Calculated properties

Compound; Symmetry; Theory; Remark; Result
Ti3Rh; Fm-3m; MACE-MPA-0 (machine-learned potential); not the ground state; "shear modulus (Hill average) 23.28 GPa; Young's modulus (Hill average) 66.47 GPa; elastic constant C11 230.4 GPa; elastic constant C12 114.7 GPa; elastic constant C44 11.28 GPa; Poisson's ratio (Hill average) 0.428"
SrMgZnAl2; Imm2; SevenNet-l3i5 (machine-learned potential); -; "shear modulus (Hill average) 19.48 GPa; Young's modulus (Hill average) 50.79 GPa; Poisson's ratio (Hill average) 0.304; longitudinal speed of sound in a polycrystal 4.543 km/s; transverse speed of sound in a polycrystal 2.412 km/s; elastic Debye temperature 282.4 K"
Sr2CuO2Cl; R-3m; r2SCAN; -; "shear modulus (Hill average) 20.75 GPa; Young's modulus (Hill average) 55.41 GPa; elastic constant C11 89.77 GPa; elastic constant C12 45.97 GPa; elastic constant C13 36.15 GPa"
CdPb3S3Se; Pmmm; PET-OMAD-S (machine-learned potential); -; "shear modulus (Hill average) 25.31 GPa; Young's modulus (Hill average) 66.51 GPa; Poisson's ratio (Hill average) 0.314; longitudinal speed of sound in a polycrystal 3.506 km/s; transverse speed of sound in a polycrystal 1.827 km/s; elastic Debye temperature 208.4 K"
InGa2Sb3; I-4m2; PET-OMAD-S (machine-learned potential); -; "shear modulus (Hill average) 22.91 GPa; Young's modulus (Hill average) 58.78 GPa; elastic constant C11 82.14 GPa; elastic constant C12 18.22 GPa; elastic constant C13 34.88 GPa; elastic constant C33 66.20 GPa"
Pb6Se5Te; C2/m; PBEsol; -; "shear modulus (Hill average) 29.10 GPa; Young's modulus (Hill average) 73.47 GPa; Poisson's ratio (Hill average) 0.263; longitudinal speed of sound in a polycrystal 3.288 km/s; transverse speed of sound in a polycrystal 1.866 km/s"
Pd2Pt3Ag4; Fmm2; EAM (force field); -; "shear modulus (Hill average) 49.14 GPa; Young's modulus (Hill average) 134.3 GPa; highest zone-centre vibration of the computed cell 185.8 cm⁻¹; energy of mixing from Pd5Ag4 and Pt5Ag4 in the I4/mmm structure 36.15 meV/atom; Poisson's ratio (Hill average) 0.366; longitudinal speed of sound in a polycrystal 3.967 km/s"
LiTiRhSi; F-43m; PET-OMAD-S+D3(BJ) (machine-learned potential); -; "shear modulus (Hill average) 80.85 GPa; Young's modulus (Hill average) 209.1 GPa; elastic constant C11 224.0 GPa; elastic constant C12 140.4 GPa; elastic constant C44 125.5 GPa; Poisson's ratio (Hill average) 0.293"
ordered Zn0.5Hg0.5S; I-42d; CAM-B3LYP; -; "shear modulus (Hill average) 28.40 GPa; Young's modulus (Hill average) 74.99 GPa; elastic constant C11 93.47 GPa; elastic constant C12 58.96 GPa; elastic constant C13 57.88 GPa; elastic constant C33 90.08 GPa"
CuAu-I-type GaAs0.5Sb0.5; -; PET-OMAD-S (machine-learned potential); -; "shear modulus (Hill average) 32.72 GPa; Young's modulus (Hill average) 81.60 GPa; elastic constant C11 101.8 GPa; elastic constant C12 19.75 GPa; elastic constant C13 39.42 GPa; elastic constant C33 82.86 GPa"
Fe2Co3Ge; P-3m1; MACE-MPA-0 (machine-learned potential); -; "shear modulus (Hill average) 93.52 GPa; Young's modulus (Hill average) 244.2 GPa; elastic constant C11 380.2 GPa; elastic constant C12 153.2 GPa; elastic constant C13 111.1 GPa; elastic constant C33 378.5 GPa"
TlGaCl6; R-3; PET-MAD-S 1.6 (machine-learned potential); -; "shear modulus (Hill average) 18.60 GPa; Young's modulus (Hill average) 47.12 GPa; elastic constant C11 53.80 GPa; elastic constant C12 17.70 GPa; elastic constant C13 23.39 GPa; elastic constant C33 71.27 GPa"
Zr5Ga; P4/mmm; MACE-MPA-0 (machine-learned potential); -; "shear modulus (Hill average) 23.68 GPa; Young's modulus (Hill average) 65.60 GPa; elastic constant C11 137.6 GPa; elastic constant C12 54.64 GPa; elastic constant C13 92.42 GPa; elastic constant C33 105.7 GPa"
Sc3Al2N5; Immm; PET-OMAD-S (machine-learned potential); -; "shear modulus (Hill average) 151.2 GPa; Young's modulus (Hill average) 368.4 GPa; Poisson's ratio (Hill average) 0.218; longitudinal speed of sound in a polycrystal 9.905 km/s; transverse speed of sound in a polycrystal 5.949 km/s; elastic Debye temperature 907.6 K"
InBSb2; P-4m2; PET-MAD-S 1.6 (machine-learned potential); -; "shear modulus (Hill average) 30.29 GPa; Young's modulus (Hill average) 78.10 GPa; elastic constant C11 94.70 GPa; elastic constant C12 37.81 GPa; elastic constant C13 46.53 GPa; elastic constant C33 107.6 GPa"
ordered In0.5Ga0.5VO4; C2/m; PBEsol; -; "shear modulus (Hill average) 49.24 GPa; Young's modulus (Hill average) 125.3 GPa; highest zone-centre vibration of the computed cell 942.9 cm⁻¹; energy of mixing from InVO4 and GaVO4 in the Cmcm structure -0.953 meV/atom; Poisson's ratio (Hill average) 0.272; longitudinal speed of sound in a polycrystal 5.859 km/s"
Ir2CoNi; I-4m2; PET-OMat-S (machine-learned potential); -; "shear modulus (Hill average) 127.0 GPa; Young's modulus (Hill average) 323.6 GPa; elastic constant C11 342.9 GPa; elastic constant C12 191.3 GPa; elastic constant C13 174.9 GPa; elastic constant C33 384.8 GPa"
ordered Ge0.5Si5.5C; R3m; SevenNet-0 (machine-learned potential); -; "shear modulus (Hill average) 36.77 GPa; Young's modulus (Hill average) 95.90 GPa; elastic constant C11 113.2 GPa; elastic constant C12 46.10 GPa; elastic constant C13 66.13 GPa; elastic constant C33 181.2 GPa"
Mg5HgO6; P-6m2; PBEsol; -; "shear modulus (Hill average) 23.03 GPa; Young's modulus (Hill average) 64.85 GPa; elastic constant C11 155.9 GPa; elastic constant C12 145.1 GPa; elastic constant C13 77.56 GPa; elastic constant C33 159.4 GPa"
CoAu3; P4/mmm; MACE-MPA-0 (machine-learned potential); not the ground state; "shear modulus (Hill average) 31.85 GPa; Young's modulus (Hill average) 89.02 GPa; elastic constant C11 186.3 GPa; elastic constant C12 113.2 GPa; elastic constant C13 133.6 GPa; elastic constant C33 166.4 GPa"
Zr6CN5; P-3m1; PET-OMat-S (machine-learned potential); -; "shear modulus (Hill average) 135.0 GPa; Young's modulus (Hill average) 339.4 GPa; elastic constant C11 406.9 GPa; elastic constant C12 136.3 GPa; elastic constant C13 156.8 GPa; elastic constant C33 380.3 GPa"
ScRhAu2; P4/mmm; PET-MAD-S 1.6 (machine-learned potential); -; "shear modulus (Hill average) 49.36 GPa; Young's modulus (Hill average) 132.3 GPa; elastic constant C11 185.4 GPa; elastic constant C12 103.3 GPa; elastic constant C13 118.2 GPa; elastic constant C33 192.3 GPa"
Cs2TlInCl4; P2/m; LDA; -; "shear modulus (Hill average) 8.16 GPa; Young's modulus (Hill average) 21.97 GPa; Poisson's ratio (Hill average) 0.346; longitudinal speed of sound in a polycrystal 2.796 km/s; transverse speed of sound in a polycrystal 1.355 km/s"
LiYRhP; F-43m; PET-MAD-S 1.6 (machine-learned potential); -; "shear modulus (Hill average) 9.34 GPa; Young's modulus (Hill average) 27.33 GPa; elastic constant C11 133.0 GPa; elastic constant C12 118.2 GPa; elastic constant C44 10.92 GPa; Poisson's ratio (Hill average) 0.463"